Simulation summary

- Ba2NiZn2 (space group R-3m, no. 166): DFT-r2SCAN occupation n_5p per Ba atom 6.0, Ba 5p-band center vs. E_F (occupied states) -14.49 eV, occupation n_3d per Ni atom 9.1, Ni 3d-band center vs. E_F (occupied states) -1.47 eV, occupation n_3d per Zn atom 10, Zn 3d-band center vs. E_F (occupied states) -7.36 eV
- C30H30N4O8 (space group P-1, no. 2): r2SCAN+rVV10 occupation n_2p per N atom 3.1, centre of gravity of the occupied N 2p states with respect to the top of the valence band -5.22 eV
- Ba2CuMgNi2F14 (space group P-1): r2SCAN+U magnetisation μ_0M 0.046 T, spin polarization ratio at the Fermi level 100 %
- TaCoNi4 (space group F-43m): DFT-r2SCAN size of the spin moment per tantalum atom with spin-orbit interaction included 0.17 μ_B, size of the spin moment per cobalt atom with spin-orbit interaction included 1.78 μ_B, size of the spin moment per nickel atom with spin-orbit interaction included 0.21 μ_B, total m_s (with SOC) 2.15 μB per formula unit